First-principles data

Sc2Mo (P4/nmm, tetragonal), (001) surface plane; RPBE; ΔE_ads(CO) at the RPBE level -3.28 eV
Sr3CdGa8(SeO3)16 (P1, triclinic); HSE06; E_f -1.3 eV/atom
MgHg2Se2S (Cmc21, orthorhombic); the study of doping limits (r²SCAN+rVV10, against HSE06's band edges); upper limit of the Fermi level under n-type doping, measured down from the CBM -0.45 eV; p-type pinning energy relative to the VBM 0.22 eV
Ba3Sc2WO9 (P-3m1); r²SCAN; volume per atom 14 Å^3/atom
SrMg2(PO4)2 (P-3, trigonal), spin-restricted; PBE0; E_f -2.8 eV/atom
chalcopyrite AgGaS2; PBEsol; hydrogenic donor ionization energy ED 18.4 meV; effective Bohr radius of a hydrogenic donor 38.3 Å; effective static dielectric constant seen by a point charge 10.2
MgZn2O3 (Cmc21, orthorhombic); G0W0 from r²SCAN (with r²SCAN's spin-orbit coupling added); calculated G0W0+SOC direct band gap 4.12 eV; calculated offset of the smallest direct gap above the band gap in G0W0 with SOC 0.00 eV
UNi8 (I4/mmm, tetragonal); r²SCAN; E_f -0.1 eV/atom
Fe5Ni3 (Cmmm, orthorhombic); r²SCAN; elongation of the Wulff shape 1.01; Wulff shape flatness 1.01; relative area of the most exposed facet family in the Wulff construction 36 %; mean specific surface energy of the Wulff polyhedron 2.44 J/m2; E_form (5 nm NP) 0.169 eV/atom; Wulff shape sphericity Ψ 0.96
Ca3Ga11 (Immm, orthorhombic); r²SCAN; B0 57 GPa
Rb2U3O8(TeO3)2 (P-1, triclinic); r²SCAN; calculated minimum direct band gap 2.25 eV
Cu7Si2 (P-3m1, trigonal); r²SCAN; calculated Eg 0.0 eV